First-principles data

C₇H₉NO₂Se (space group #1) | rVV10 | calculated minimum direct energy gap 3.937 eV
antifluorite Li₂O | optB88-vdW | calculated minimum direct energy gap 5.448 eV
Au₂CuAgIn₄Te₈ (space group #38), ε_biax = +1% in the (001) plane | HSE06 | calculated minimum direct energy gap 0.328 eV
Ca2CO4 (space group Pnma) | mBEEF | calculated minimum direct energy gap 4.645 eV
Pb3Cd2S5 (space group I4/mmm), +1.5% biaxial strain in the (100) plane | LDA | calculated minimum direct energy gap 0.617 eV
BiS2 (space group C2/m), +1.6% uniaxial strain along [001], other dimensions held | GW (G0W0@r²SCAN) | calculated minimum direct energy gap 1.906 eV
RbPbP (space group P63mc) | evGW0@PBEsol | calculated minimum direct energy gap 0.841 eV
Pb₅Se₂I₆ (space group #12), fixed Pb₅S₂I₆ cell | r²SCAN+rVV10 | calculated minimum direct energy gap 1.865 eV
C₂₀H₂₈Se₄ (space group #2), fixed C₂₀H₂₈S₄ cell | HSE06+D3 | calculated minimum direct energy gap 1.826 eV | hole conductivity effective mass (directional harmonic mean) 1.193 m_0
Sn₃NO₄F₃ (space group #146) | DSH | calculated minimum direct energy gap 4.332 eV
C50H60N4S2 (space group P-1), at 4 GPa | PBE0 | calculated minimum direct energy gap 1.773 eV
C₂₈H₁₄S₂ (space group #2) | r2SCAN | calculated minimum direct energy gap 1.575 eV
CsAuHgTe₂ (space group #67) | DD-RSH-CAM | calculated minimum direct energy gap 2.136 eV
Cs₂AlH₅ (space group #123) | DD-r²SCANH | calculated minimum direct energy gap 5.033 eV
ZnSnBr6 (space group R-3) | DD-RSH-CAM | calculated minimum direct energy gap 2.187 eV
MgCdZnTe3 (space group P63mc) | HSE12 | calculated minimum direct energy gap 2.174 eV | hole conductivity effective mass (directional harmonic mean) 0.437 m_0